crystal & symmetry & case & theory & remark & result \\
\hline
Ca$_2$Cu$_6$P$_5$ & I4/mmm, No. 139 & - & PBEsol+D3(BJ) & - & average DOS within approximately ±0.4 eV of the Fermi level 0.208 states/eV per atom \\
Ta$_5$Nb$_2$C$_7$ & C2/m, No. 12 & N$_\text{C}$ defect (site 2 of 4), 14.3% N doping & DFT-PBEsol & - & average DOS within approximately ±0.4 eV of the Fermi level 0.334 states/eV per atom \\
NiPtAg$_6$Cu$_8$ & Pm, No. 6 & - & r2SCAN+rVV10 & - & average DOS within approximately ±0.4 eV of the Fermi level 0.363 states/eV per atom \\
hexagonal close-packed Os & - & (0001) biaxial strain, ε$_∥$ = +1.5% & DFT-PBE & - & average DOS within approximately ±0.4 eV of the Fermi level 0.607 states/eV per atom \\
Zr$_2$Ga & I4/mcm, No. 140 & - & DFT-PBE & - & average DOS within approximately ±0.4 eV of the Fermi level 0.999 states/eV per atom \\
Zr2NbCN2 & Imm2 & O substituting for N (site 2 of 2), 1 in 10 & DFT-r2SCAN & - & average DOS within approximately ±0.4 eV of the Fermi level 0.332 states/eV per atom \\
TiTaMo$_2$Si$_8$ & C222, No. 21 & - & vdW-DF-cx & - & average DOS within approximately ±0.4 eV of the Fermi level 0.372 states/eV per atom \\
Ti2WMoAl12 & I4/mmm & neutral Al-on-Ti antisite, 32-atom cell & DFT-PBEsol & - & average DOS within approximately ±0.4 eV of the Fermi level 0.417 states/eV per atom \\
TiNbRu2 & P4/mmm & Ag substituting for Ti, under +1% of biaxial strain in the (001) plane, 12.5% Ag & DFT-PBEsol & doubtful & average DOS within approximately ±0.4 eV of the Fermi level 0.676 states/eV per atom \\
WVO$_4$ & P$\bar{6}$m2, No. 187 & As$_\text{O}$ defect (next to 3 W), 1/16 substitution & DFT-r2SCAN & - & average DOS within approximately ±0.4 eV of the Fermi level 0.283 states/eV per atom; spin polarisation of the electronic states near the Fermi level -24.36 %; cell spin magnetic moment 2.749 μB; largest on-site spin moment 0.620 μB \\
EuSn$_3$ & P4/mmm, No. 123 & Eu$_\text{i}$ (q = 0) defect, 32 atoms per supercell & DFT-r2SCAN & - & average DOS within approximately ±0.4 eV of the Fermi level 0.792 states/eV per atom; spin polarisation of the electronic states near the Fermi level 13.37 %; cell spin magnetic moment 7.176 μB; largest on-site spin moment 6.812 μB \\
YSc3B8 & P6/mmm & neutral Sc vacancy, 24-atom cell & DFT-PBEsol & - & average DOS within approximately ±0.4 eV of the Fermi level 0.279 states/eV per atom \\